{"formula": "La2Rh3ZnSn4", "sg": "P-4m2, #115", "xc": "r²SCAN", "energy of formation [eV/atom]": -0.73}
{"formula": "NaLiPr2Te4", "sg": "P2/m, #10", "xc": "r2SCAN+rVV10", "energy of formation [eV/atom]": -1.54}
{"formula": "La2MgRu", "sg": "Cmcm, #63", "xc": "r2SCAN+rVV10", "energy of formation [eV/atom]": -0.17}
{"formula": "Y3Ir2AuIn3", "sg": "P-62m, #189", "xc": "r²SCAN", "energy of formation [eV/atom]": -0.81}
{"formula": "La5NiGe2", "sg": "Pbam, #55", "xc": "r²SCAN", "energy of formation [eV/atom]": -0.66}
{"formula": "RbSbSe2", "sg": "P-1, #2", "xc": "r2SCAN+rVV10", "energy of formation [eV/atom]": -0.82}
{"formula": "C15H22O2", "sg": "C2, #5", "xc": "r2SCAN+rVV10", "energy of formation [eV/atom]": -0.19}
{"formula": "Mn3Ni12Cu", "sg": "P4/mmm", "xc": "r²SCAN", "energy of formation [eV/atom]": -0.14}
{"formula": "La3AlO", "sg": "Pm-3m, #221", "xc": "r2SCAN+rVV10", "energy of formation [eV/atom]": -1.49}
{"formula": "Sc8MgC5", "sg": "C2/m, #12", "xc": "r²SCAN", "energy of formation [eV/atom]": -0.55}
{"formula": "ScPd6Ag", "sg": "P4/mmm", "xc": "r²SCAN", "energy of formation [eV/atom]": -0.45}
{"formula": "C15H13ClN2O3", "sg": "P-1, #2", "xc": "r2SCAN+rVV10", "energy of formation [eV/atom]": -0.17}
{"formula": "KUNbO6", "sg": "Pnma, #62", "xc": "r²SCAN", "energy of formation [eV/atom]": -3.04}
{"formula": "Ca3Ni2Si4O14", "sg": "C2/c, #15", "xc": "r2SCAN+U", "energy of formation [eV/atom]": -2.79}
{"formula": "Ni7RhPt2", "sg": "P-1, #2", "xc": "r²SCAN", "energy of formation [eV/atom]": -0.05}
{"formula": "NbMn4Ir", "sg": "F-43m", "xc": "r²SCAN", "energy of formation [eV/atom]": -0.09}